{"formula": "Hf₂Zr₂TiC₃N₂", "sg": "C2/m", "xc": "DFT-r2SCAN", "D_calc [g cm⁻³]": 9.05, "energy relative to competing phases [meV per atom]": 41, "E_coh [eV atom⁻¹]": 7.53, "electronic DOS g(EF) [per eV per atom]": 0.23}
{"formula": "ordered Cu₃Te₁.₅S₀.₅", "sg": "R3c", "xc": "r2SCANh", "D_calc [g cm⁻³]": 7.00, "energy relative to competing phases [meV per atom]": 52}
{"formula": "Zr4SiN3", "sg": "P63/mmc", "xc": "DFT-r2SCAN", "D_calc [g cm⁻³]": 6.56, "E_coh [eV atom⁻¹]": 6.81, "electronic DOS g(EF) [per eV per atom]": 0.364}
{"formula": "CsSc₃Th₂Se₆", "sg": "R3̄m", "xc": "DFT-r2SCAN", "D_calc [g cm⁻³]": 6.61, "energy relative to competing phases [meV per atom]": 38, "E_coh [eV atom⁻¹]": 5.09, "electronic DOS g(EF) [per eV per atom]": 0.59}
{"formula": "Li₂CaLa₂Ta₂SiO₁₂", "sg": "I4₁/acd", "xc": "DFT-r2SCAN", "D_calc [g cm⁻³]": 6.04, "energy relative to competing phases [meV per atom]": 43, "E_coh [eV atom⁻¹]": 6.63}
{"formula": "Ta₃PdGa₂C", "sg": "Fd3̄m", "xc": "DFT-r2SCAN", "D_calc [g cm⁻³]": 13.18, "energy relative to competing phases [meV per atom]": -22, "E_coh [eV atom⁻¹]": 6.51, "electronic DOS g(EF) [per eV per atom]": 0.40}
{"formula": "K₂Sn₂O₃", "sg": "Pmmn", "measured": "K2Sn2O3 (rhombohedral, R-3m): density 3.98 g/cm³", "xc": "r2SCAN+rVV10", "D_calc [g cm⁻³]": 4.23, "energy relative to competing phases [meV per atom]": -47, "E_coh [eV atom⁻¹]": 4.11}
{"formula": "Sr₂La₂SiTe₂Se", "sg": "R3̄m", "xc": "r2SCAN+rVV10", "D_calc [g cm⁻³]": 5.12, "energy relative to competing phases [meV per atom]": 45, "E_coh [eV atom⁻¹]": 4.88}
{"formula": "LaIn₂GaN₄", "sg": "I4̄2m", "xc": "DFT-r2SCAN", "D_calc [g cm⁻³]": 6.56, "energy relative to competing phases [meV per atom]": 104, "E_coh [eV atom⁻¹]": 4.33}
{"formula": "Pt4Sn4Te3S", "sg": "R3", "xc": "r2SCAN+rVV10", "D_calc [g cm⁻³]": 10.41, "energy relative to competing phases [meV per atom]": 47, "E_coh [eV atom⁻¹]": 4.63}
{"formula": "CaTa₂O₄", "sg": "P6̄m2", "xc": "DFT-r2SCAN", "D_calc [g cm⁻³]": 8.83, "E_coh [eV atom⁻¹]": 7.02}
{"formula": "KNaNb2Te4", "sg": "P-3m1", "xc": "r2SCAN+rVV10", "D_calc [g cm⁻³]": 5.95, "energy relative to competing phases [meV per atom]": 33, "E_coh [eV atom⁻¹]": 3.96}
{"formula": "La₂UO₃Te₂", "sg": "P4/nmm", "xc": "DFT-r2SCAN", "D_calc [g cm⁻³]": 7.84, "energy relative to competing phases [meV per atom]": 47, "E_coh [eV atom⁻¹]": 6.26, "electronic DOS g(EF) [per eV per atom]": 0.05}
{"formula": "IrTe₃", "sg": "Im3̄", "measured": "IrTe3 (phase not stated): density 9.5 g/cm³ (298 K)", "xc": "r2SCAN+rVV10", "D_calc [g cm⁻³]": 8.59, "energy relative to competing phases [meV per atom]": 265, "E_coh [eV atom⁻¹]": 3.80, "electronic DOS g(EF) [per eV per atom]": 0.66}
{"formula": "Sc₂Hf₄Re₉Al₃", "sg": "R3̄m", "xc": "DFT-r2SCAN", "D_calc [g cm⁻³]": 13.96, "energy relative to competing phases [meV per atom]": 9, "E_coh [eV atom⁻¹]": 6.73, "electronic DOS g(EF) [per eV per atom]": 0.41}
{"formula": "Rh₂In₂Sn", "sg": "P3m1", "xc": "DFT-PBEsol", "D_calc [g cm⁻³]": 9.75, "energy relative to competing phases [meV per atom]": 28, "electronic DOS g(EF) [per eV per atom]": 0.45}